[r2SCAN shifted to the HSE06 gap] CsF₈H₂Pa (P3̄): refractive index at 589 nm (across c) = 1.45, refractive index at 589 nm (along c) = 1.49
[r2SCAN+rVV10 shifted to the HSE06 gap] C16H18ClN3O2 (P-1): refractive index at 589 nm (at 3° from a) = 1.57, refractive index at 589 nm (at 40° from b) = 1.92, refractive index at 589 nm (at 45° from c) = 2.16
[r2SCAN+rVV10 shifted to the HSE06 gap] NpH2Cl8 (C2/m): refractive index at 589 nm (along b) = 2.16, refractive index at 589 nm (at 42° from a) = 2.21, refractive index at 589 nm (at 43° from c) = 2.24
[r2SCAN+rVV10 shifted to the HSE06 gap] Al₂AuCuTe₄ (I4̄): refractive index at 589 nm (across c) = 3.46, refractive index at 589 nm (along c) = 3.43
[r2SCAN shifted to the HSE06 gap + SOC] Bi₂CaMgNa₂ (Pmc2₁): refractive index at 589 nm (along a) = 3.94, refractive index at 589 nm (along b) = 4.04, refractive index at 589 nm (along c) = 4.20
[r2SCAN+rVV10 shifted to the HSE06 gap] CoS₃V (P2₁/m): refractive index at 589 nm (along b) = 4.28, refractive index at 589 nm (nearly perpendicular to the bc plane) = 4.05, refractive index at 589 nm (at 4° from c) = 4.95
[r2SCAN+rVV10 shifted to the HSE06 gap] Br₄HgK₂ (Pbam): refractive index at 589 nm (along a) = 1.88, refractive index at 589 nm (along b) = 1.99, refractive index at 589 nm (along c) = 1.91
[r2SCAN shifted to the HSE06 gap + SOC] Al₂AsBi (I4̄2d): refractive index at 589 nm (across c) = 4.18, refractive index at 589 nm (along c) = 4.21
[r2SCAN+rVV10 shifted to the HSE06 gap] C14H14S2 (P21): refractive index at 589 nm (at 13° from a) = 1.83, refractive index at 589 nm (along b) = 1.89, refractive index at 589 nm (at 16° from c) = 1.92
[r2SCAN+U+rVV10 shifted to the HSE06 gap] FeMn₅O₁₂ (C2/m): refractive index at 589 nm (perpendicular to the ab plane) = 2.28, refractive index at 589 nm (along a) = 2.89, refractive index at 589 nm (along b) = 2.90
[r2SCAN+rVV10 shifted to the HSE06 gap] TlBr (Cmcm): refractive index at 589 nm (along a) = 2.42, refractive index at 589 nm (along b) = 2.51, refractive index at 589 nm (along c) = 2.58; vs lab value: TlBr (Pm-3m): refractive index 2.37
[r2SCAN+U shifted to the HSE06 gap] F₂InMoO (P4/mmm): refractive index at 589 nm (across c) = 2.54, refractive index at 589 nm (along c) = 2.76
[r2SCAN+rVV10 shifted to the HSE06 gap] Br₆RbThTl (P3̄1c): refractive index at 589 nm (across c) = 1.89, refractive index at 589 nm (along c) = 1.85
[r2SCAN+U shifted to the HSE06 gap] FeO₄Ta (Cmm2): refractive index at 589 nm (along a) = 2.36, refractive index at 589 nm (along b) = 2.26, refractive index at 589 nm (along c) = 2.40
[r2SCAN shifted to the HSE06 gap] TlPbO(AsO4) (C2/c): refractive index at 589 nm (perpendicular to the bc plane) = 2.08, refractive index at 589 nm (along c) = 2.18, refractive index at 589 nm (along b) = 2.20
[r2SCAN shifted to the HSE06 gap] O₃PRb₃S (R3c): refractive index at 589 nm (across c) = 1.65, refractive index at 589 nm (along c) = 1.71
[r2SCAN+rVV10 shifted to the HSE06 gap] C₁₈H₁₅ClN₂ (P1̄): refractive index at 589 nm (at 44° from a) = 1.63, refractive index at 589 nm (at 31° from c) = 1.92, refractive index at 589 nm (at 30° from b) = 2.44
[r2SCAN shifted to the HSE06 gap + SOC] K2Pb2Ti2O7 (P-3): refractive index at 589 nm (across c) = 2.04, refractive index at 589 nm (along c) = 1.92
[r2SCAN shifted to the HSE06 gap] BaTaF7 (P21/c): refractive index at 589 nm (nearly perpendicular to the ab plane) = 1.50, refractive index at 589 nm (at 7° from a) = 1.51, refractive index at 589 nm (along b) = 1.52
[r2SCAN+rVV10 shifted to the HSE06 gap] HoNd₂S₆Tl₃ (C2/m): refractive index at 589 nm (along b) = 2.76, refractive index at 589 nm (along a) = 2.76, refractive index at 589 nm (perpendicular to the ab plane) = 2.82
[r2SCAN+U shifted to the HSE06 gap] FeWO3F2 (Cmcm): refractive index at 589 nm (along a) = 2.03, refractive index at 589 nm (along b) = 1.95, refractive index at 589 nm (along c) = 2.05
[r2SCAN+rVV10 shifted to the HSE06 gap] Zr2BrCl3 (P-6m2): refractive index at 589 nm (across c) = 5.03, refractive index at 589 nm (along c) = 2.47
[r2SCAN+U+rVV10 shifted to the HSE06 gap] Rb3FeBr5 (Ibam): refractive index at 589 nm (along a) = 1.75, refractive index at 589 nm (along b) = 1.74, refractive index at 589 nm (along c) = 1.76
[r2SCAN+rVV10 shifted to the HSE06 gap] BaMn₂Se₃ (Cmcm): refractive index at 589 nm (along a) = 2.74, refractive index at 589 nm (along b) = 2.67, refractive index at 589 nm (along c) = 2.92